{"compound": "monoclinic barium selenite", "space_group": "P2₁/m, no. 11", "system": "(100) surface plane, d_slab = 8.9 Å", "method": "PBEsol", "γ_surf [J m-2]": 0.54}
{"compound": "modified-fluorite ruthenia", "system": "(110) surface plane, d_slab = 3.4 Å", "method": "PBEsol", "γ_surf [J m-2]": 1.62}
{"compound": "orthorhombic calcium manganese oxide", "space_group": "Pnma, no. 62", "system": "(100) surface plane, d_slab = 7.9 Å", "method": "SevenNet-0 (machine-learned potential)", "remark": "not the ground state", "γ_surf [J m-2]": 0.94}
{"compound": "trigonal SnGe₂SSe₂", "space_group": "P3m1, no. 156", "system": "(112̄0) surface plane, d_slab = 7.9 Å", "method": "PET-OMAD-S (machine-learned potential)", "γ_surf [J m-2]": 0.29}
{"compound": "rhombohedral RhCo", "space_group": "R3̄m, no. 166", "system": "(112̄0) surface plane, d_slab = 7.8 Å", "method": "PBE+D2", "remark": "doubtful: it includes the strain energy of another functional's geometry", "γ_surf [J m-2]": 3.08}
{"compound": "monoclinic Al₃PAsSb", "space_group": "Cm, no. 8", "system": "(010) surface plane, d_slab = 8.2 Å", "method": "PBEsol", "γ_surf [J m-2]": 0.74}
{"compound": "tetragonal bismuth oxyselenide", "space_group": "I4/mmm, no. 139", "system": "(101) surface plane, d_slab = 11.1 Å", "method": "PBE+D4", "remark": "doubtful: it includes the strain energy of another functional's geometry", "γ_surf [J m-2]": 0.73}
{"compound": "Li5Mg", "space_group": "P-62m", "system": "(10-10) surface, 4.6 Å film", "method": "MEAM (force field)", "γ_surf [J m-2]": 0.38}
{"compound": "behierite (BTaO₄)", "system": "(110) surface plane, d_slab = 8.8 Å", "method": "PBE", "remark": "doubtful: it includes the strain energy of another functional's geometry", "γ_surf [J m-2]": 1.41}
{"compound": "orthorhombic TiW", "space_group": "Cmmm, no. 65", "system": "(010) surface plane, d_slab = 13.7 Å", "method": "PET-OMAD-S (machine-learned potential)", "γ_surf [J m-2]": 2.40}
{"compound": "rhombohedral CdZnTe₂", "space_group": "R3m, no. 160", "system": "(112̄0) surface plane, d_slab = 6.8 Å", "method": "PBE", "γ_surf [J m-2]": 0.22}
{"compound": "GaAlAs2", "space_group": "R3m", "system": "(11-20) surface, 6.0 Å film", "method": "r2SCAN", "γ_surf [J m-2]": 0.84}
{"compound": "AuScO2", "space_group": "P63/mmc", "system": "(10-10) surface, 5.6 Å film", "method": "WC", "remark": "doubtful: it includes the strain energy of another functional's geometry", "γ_surf [J m-2]": 0.90}
{"compound": "hexagonal PdNiSi", "space_group": "P6̄2m, no. 189", "system": "(101̄0) surface plane, d_slab = 5.3 Å", "method": "CHGNet 0.3.0 (machine-learned potential)", "γ_surf [J m-2]": 1.09}
{"compound": "hexagonal Pt₂Sn₃", "space_group": "P6₃/mmc, no. 194", "system": "(0001) surface plane, d_slab = 13.0 Å", "method": "PBE", "remark": "doubtful: it includes the strain energy of another functional's geometry", "γ_surf [J m-2]": 0.65}
{"compound": "rhombohedral InAlPSb", "space_group": "R3m, no. 160", "system": "(112̄0) surface plane, d_slab = 8.5 Å", "method": "PBE", "remark": "doubtful: it includes the strain energy of another functional's geometry", "γ_surf [J m-2]": 0.52}
{"compound": "monoclinic Mo₃Ag₂", "space_group": "C2/m, no. 12", "system": "(100) surface plane, d_slab = 13.6 Å", "method": "r2SCAN", "γ_surf [J m-2]": 2.60}
{"compound": "orthorhombic Hg₂ZnTe₃", "space_group": "Imm2, no. 44", "system": "(010) surface plane, d_slab = 6.9 Å", "method": "PBE", "γ_surf [J m-2]": 0.13}
{"compound": "rock-salt sodium bromide", "space_group": "Fm3̄m, no. 225", "system": "(001) surface plane, d_slab = 11.9 Å", "method": "LDA", "remark": "doubtful: it includes the strain energy of another functional's geometry", "γ_surf [J m-2]": 0.21, "experiment": "surface energy = 0.178 J/m² ((001) face, extrapolated to 0 K, cleavage or contact angle)"}
{"compound": "monoclinic tantalum diphosphide", "space_group": "C2/m, no. 12", "system": "(100) surface plane, d_slab = 3.9 Å", "method": "LDA", "remark": "doubtful: it includes the strain energy of another functional's geometry", "γ_surf [J m-2]": 2.71}
{"compound": "monoclinic PdNi", "space_group": "C2/m, no. 12", "system": "(001) surface plane, d_slab = 4.3 Å", "method": "LDA", "remark": "doubtful: it includes the strain energy of another functional's geometry", "γ_surf [J m-2]": 2.45}
{"compound": "rhombohedral Ga₃AlP₃As", "space_group": "R3m, no. 160", "system": "(112̄0) surface plane, d_slab = 7.8 Å", "method": "PBEsol", "γ_surf [J m-2]": 0.83}
{"compound": "δ-hafnium(III) nitride", "system": "(001) surface plane, d_slab = 13.5 Å", "method": "r2SCAN", "remark": "doubtful: it includes the strain energy of another functional's geometry", "γ_surf [J m-2]": 1.64}
{"compound": "trigonal InAlPAs", "space_group": "P3m1, no. 156", "system": "(112̄0) surface plane, d_slab = 6.2 Å", "method": "PBE", "γ_surf [J m-2]": 0.53}
{"compound": "wurtzite InP", "space_group": "P63mc", "system": "(10-10) surface, 10.8 Å film", "method": "vdW-DF-cx", "remark": "doubtful: it includes the strain energy of another functional's geometry", "γ_surf [J m-2]": 0.68, "experiment": "InP (F-43m): surface energy = 0.86 J/m² ((110) face, fracture surface energy)"}
{"compound": "orthorhombic FeTeSe", "space_group": "Pmn2₁, no. 31", "system": "(100) surface plane, d_slab = 3.7 Å", "method": "PBEsol", "remark": "doubtful", "γ_surf [J m-2]": 0.95}
{"compound": "B1 sodium hydride", "system": "(001) surface plane, d_slab = 7.2 Å", "method": "PET-MAD-S 1.6+D3(BJ) (machine-learned potential)", "γ_surf [J m-2]": 0.40}
{"compound": "bcc strontium", "system": "(311) surface plane, d_slab = 9.4 Å", "method": "PBEsol", "γ_surf [J m-2]": 0.46}
{"compound": "trigonal CdZn₂Se₃", "space_group": "P3m1, no. 156", "system": "(112̄0) surface plane, d_slab = 8.3 Å", "method": "PBE+D3(BJ)", "remark": "doubtful: it includes the strain energy of another functional's geometry", "γ_surf [J m-2]": 0.46}
{"compound": "cubic Ta₂ReRu", "space_group": "Fm3̄m, no. 225", "system": "(110) surface plane, d_slab = 9.0 Å", "method": "PBE", "γ_surf [J m-2]": 2.56}
{"compound": "alpha-bismuth sesquioxide", "space_group": "P2₁/c, no. 14", "system": "(100) surface plane, d_slab = 10.8 Å", "method": "SevenNet-l3i5 (machine-learned potential)", "γ_surf [J m-2]": 0.41}
{"compound": "rhombohedral GaAl₄Sb₅", "space_group": "R3m, no. 160", "system": "(112̄0) surface plane, d_slab = 8.8 Å", "method": "LDA", "remark": "doubtful: it includes the strain energy of another functional's geometry", "γ_surf [J m-2]": 0.71}